Compound	Case	Method	Remark	Result
dissociation of adsorbed SiF3I into adsorbed SiF2I and F on Mo/Si-terminated tetragonal MoSi2(110)	-	optB88-vdW//rev-vdW-DF2	not checked against measurements	ΔE of reaction with adsorbates at infinite separation -0.95 eV
CHOH* dissociation to HCO* + H* on the Ti5Si3(0001) surface exposing both Si and Ti	-	r2SCAN+rVV10//rev-vdW-DF2	not checked against measurements; run without spin, with rev-vdW-DF2's change with spin added; the program warned about an electronic state	ΔE of reaction with adsorbates at infinite separation -2.40 eV
adsorbate-free InAs(110)	etch step (*As)(*AsH)(*F)InF2 → the surface without it + InF3(g) (InF3 leaving; once the site has reacted with 3 HF), cell area 1.57 nm²	RPBE//r2SCAN+rVV10	not checked against measurements	ΔE_rxn (to separated products) 1.16 eV; product desorption energy 1.40 eV
the reaction N2H4* → NH2NH* + H* on Ir(111) precovered with 2.9 CH2CHCH2 per nm²	1.03 nm² cell	rev-vdW-DF2	not checked against measurements; the layer rearranges into a higher form than its reference, and a lower one may exist	ΔE of reaction with adsorbates at infinite separation -0.41 eV
elementary step Ir(CO)* → CO* + Ir* on an Al/Ir-terminated IrAl(110) slab carrying 6.8 preadsorbed Al(CH3) per nm²	A = 1.02 nm²	optB88-vdW//rev-vdW-DF2	this method puts whole depositions too far uphill; the layer rearranges into a higher form than its reference, and a lower one may exist	ΔE of reaction with adsorbates at infinite separation 1.93 eV
otherwise H-passivated Ge(001)-2×1 surface	reaction PHC(CH3)3* → PH2* + CH2C(CH3)2(g) (β-hydride elimination; the group's β H atom goes to the P atom that bore the alkyl) at the two atoms of one dimer (Ge-PHC(CH3)3 and Ge-H), surface supercell of 2.56 nm²	HSE06-D3(BJ)//r2SCAN+rVV10 with a ωB97M-V cluster correction	not checked against measurements	ΔE_rxn (separated products) 1.25 eV; ΔE_rxn (adsorbed products, before desorption) 1.00 eV; desorption energy of the gaseous product 0.25 eV
HCOOH* → HCOO* + H* on Ru(0001) precovered with 4.9 C2H5/nm²	A = 1.02 nm²	r2SCAN+rVV10//rev-vdW-DF2	not checked against measurements; the layer has a lower arrangement that the search missed; the search may have missed a lower arrangement of the layer	ΔE of reaction with adsorbates at infinite separation -1.48 eV
Ta2O5 glass	reaction Ta-O + HCl → Ta-Cl + H-O of one molecule with one Ta-O bond, one bond chosen for product stability, 1.92 Å long, coordination 5 O at the attacked Ta and 2 Ta at the leaving O, angle at that O 132°	PBE0-D3(BJ) on r2SCAN+rVV10 geometries	the same calculation in r2SCAN+rVV10 missed its lab check on reaction energies; a learned potential made the glass; other bonds change too; the search is unsure in glasses with a metal; the molecule splits at another bond first; the attacked bond doesn't fully break	ΔE_rxn (vs. free molecule + empty glass, negative = favourable) -1.07 eV
the reaction Ti(CH3)Cl3* + SiH3* → Ti(CH3)Cl2* + SiH3Cl* on Si/Ti-terminated C54-TiSi2(131) (axes a < b < c)	-	RPBE//rev-vdW-DF2	this method puts whole depositions too far uphill	ΔE of reaction with adsorbates at infinite separation 0.00 eV
hydroxylated hexagonal La2O3(0001), with 10.0 OH per nm²	reaction O-H* + O-La(iPrCp)2* → (O)2La(iPrCp)* + iPrCpH (later ligand exchange; following O-H* + La(iPrCp)3 → O-La(iPrCp)2* + iPrCpH; the grafted La is bonded to one O and two OH of the surface), 1.20 nm² cell	ωB97M-V//r2SCAN+rVV10	not checked against measurements	ΔE_rxn (separated products) 2.00 eV; energy change of reaction to the separated products at the most favorable site identified 1.93 eV; ΔE_rxn (adsorbed products, before desorption) 0.88 eV; desorption energy of the gaseous product 1.12 eV
In2O3 glass	reaction In-O + H2S → In-SH + H-O of one molecule with one In-O bond, for one representative 2.15 Å In–O bond, attacked In coordinated by 6 O, leaving O by 3 In, at 90° and 119° to the breaking bond	PBE0-D3(BJ) on r2SCAN+rVV10 geometries	the same calculation in r2SCAN+rVV10 missed its lab check on reaction energies; a learned potential made the glass; other bonds change too; the search is unsure in glasses with a metal; the molecule falls apart with no barrier	ΔE_rxn (vs. free molecule + empty glass, negative = favourable) 1.23 eV
a-SiC:H (42 at.% H, Si40C44H60)	reaction Si-C + H2S → Si-SH + H-C of one molecule with one Si-C bond, minimum encountered when sampling such bonds	r2SCAN on r2SCAN+rVV10 geometries	the same calculation in r2SCAN+rVV10 missed its lab check on reaction energies; the glass is a bond-switching model	ΔE_rxn (vs. free molecule + empty glass, negative = favourable) -0.71 eV
Zn2SiO4 glass	reaction Zn-O + HF → Zn-F + H-O of one molecule with one Zn-O bond, at one 2.03 Å Zn–O bond chosen for a low-energy product, with the attacked Zn bonded to 4 O and the leaving O bonded to 1 Si and 2 Zn at 91° and 139° to the bond	rev-vdW-DF2 on r2SCAN+rVV10 geometries	the same calculation in r2SCAN+rVV10 missed its lab check on reaction energies; a learned potential made the glass; other bonds change too; the search is unsure in glasses with a metal; the molecule splits at another bond first; the attacked bond doesn't fully break	ΔE_rxn (vs. free molecule + empty glass, negative = favourable) -1.45 eV
decomposition of adsorbed Hf(NH3)Cl to adsorbed HfCl and adsorbed NH3 on Hf/N-terminated HfN(100)	-	RPBE//rev-vdW-DF2	this method puts whole depositions too far uphill	ΔE of reaction with adsorbates at infinite separation 0.26 eV
hydroxylated α-cristobalite SiO2(101) with 4.9 single silanols per nm²	reaction O-Ta(NMe2)4* + O → O-Ta(NMe2)3(NMeCH2)* + OH (hydrogen abstraction by a radical; following O-H* + Ta(NMe2)5 → O-Ta(NMe2)4* + HNMe2; the grafted Ta is bonded to one O of the surface), surface supercell of 1.63 nm²	HSE06-D3(BJ)//r2SCAN+rVV10	not checked against measurements	reaction energy at the most stable site found, from separated reactants to separated products -0.58 eV
reaction Cu(CF3C(O)CC(CF3)O)(hfac)* → Cu(hfac)* + CF3C(O)CC(CF3)O* on Al/Cu-terminated η2-CuAl(001) (axes b < c < a)	hfac: hexafluoroacetylacetonate	optB88-vdW//rev-vdW-DF2	this method puts whole depositions too far uphill	ΔE of reaction with adsorbates at infinite separation -0.61 eV
hydrogen-terminated 4H-SiC(000-1) with one C-H bond per top-layer C atom	etch step (*Si)3CH + NF2(g) → (*Si)3C• + NHF2(g) (NF2• taking H), in-plane cell area of 0.98 nm²	HSE06-D3(BJ)//r2SCAN+rVV10 with a CCSD(T) cluster correction	not checked against measurements; on the hexagonally stacked one of this polytype's two terraces; the product is barely a minimum	relative energy of the adsorbed product state (separated reactants = 0) 0.73 eV; desorption energy of the gas-phase product 0.37 eV
MoF6* + SiCl3* -> MoF5* + SiCl3F* on Si-terminated Mo5Si3 (110)	-	r2SCAN+rVV10//rev-vdW-DF2	this method puts whole depositions too far uphill	ΔE of reaction with adsorbates at infinite separation -0.57 eV
LaF3(0001)	ligand transfer F* + Al(CH3)3 → CH3* + AlF(CH3)2, which hands CH3 to a top La atom (originally bonded to 9 F; already with 2 CH3 in place of as many F), cell area 1.33 nm²	RPBE//r2SCAN+rVV10	not checked against measurements; the ligand ends on another atom	energy change of reaction, separated reactants to products after desorption 1.00 eV; product desorption energy 0.04 eV
otherwise H-covered InN(0001)	reaction CH3* + H* → CH4(g) (recombinative desorption) at two neighbouring top atoms (In-CH3 and In-H), H on three top atoms in four, 1.30 nm² cell	rev-vdW-DF2//r2SCAN+rVV10	not checked against measurements	ΔE_rxn (separated products) 0.15 eV
ZrF3–H bond-breaking step ZrHF3* → ZrF3* + H* on Al-terminated D023-ZrAl3(110)	-	rev-vdW-DF2	this method puts whole depositions too far uphill	ΔE of reaction with adsorbates at infinite separation 0.55 eV
reaction Sc(N(CH3)2)2* → Sc(CH3NCH2)(N(CH3)2)* + H* on Sc/Si-terminated ScSi(010) (axes c < a < b)	-	optB88-vdW//rev-vdW-DF2	this method puts whole depositions too far uphill	ΔE of reaction with adsorbates at infinite separation -0.49 eV
BPSG oxide with atomic ratios B/Si = 3/14 and P/Si = 2/14 (simulation cell Si28B6P4O75)	reaction Si-O + H2S → Si-SH + H-O of one molecule with one Si-O bond, at one 1.66 Å bond in a linkage with Si–O–P angle 123°, chosen for a low saddle-point energy, nearest neighbours 4 O for the attacked Si and 1 P plus 1 Si for the leaving O	r2SCAN+rVV10	this method missed its lab check on reaction energies; the glass is a bond-switching model; other bonds change too; includes a lasting rearrangement of the glass	ΔE_rxn (vs. free molecule + empty glass, negative = favourable) 0.09 eV
β-Si3N4(0001) surface with 6.0 NH2/nm² and 6.0 NH/nm²	reaction N-H* + N-Si(NH2)3* → (N)2Si(NH2)2* + NH3 (condensation; following N-H* + SiCl4 → N-SiCl3* + HCl and then N-SiCl3* + NH3 → N-SiCl2(NH2)* + HCl and then N-SiCl2(NH2)* + NH3 → N-SiCl(NH2)2* + HCl and then N-SiCl(NH2)2* + NH3 → N-Si(NH2)3* + HCl; the grafted Si is bonded to one NH of the surface), simulation cell of area 1.50 nm²	r2SCAN+rVV10	not checked against measurements; the by-product is still bonded	reaction energy with the products still adsorbed 1.71 eV